DFT results

| Formula | Symmetry | Case | Theory | Remark | r_min(Pb–O), charge state q = +2 [Å] | off-center displacement of Pb (charge state +2) [Å] | r_min(Pb–O), charge state q = 0 [Å] | off-center displacement of Pb (charge state 0) [Å] | r_min(Pb–O), charge state q = -2 [Å] | off-center displacement of Pb (charge state -2) [Å] |
|---|---|---|---|---|---|---|---|---|---|---|
| ordered Hf0.5Zr0.5O2 | P-1, #2 | Pb_Hf, ordered phase of the alloy | HSE06 | this charge state isn't settled | 2.07 | 0.15 | 2.10 | 0.04 | 2.24 | 0.11 |
| t-hafnium dioxide | - | Pb_Hf | r2SCAN | this charge state isn't settled | 2.06 | 0.26 | 2.11 | 0.00 | 2.42 | 0.00 |